Formula  Space group  Method  Computed bandgap energy [eV]  measured
BaTiS3  P3m1  WC  0.66  BaTiS3 (hexagonal, P63cm): band gap = 0.3 eV (approximate value)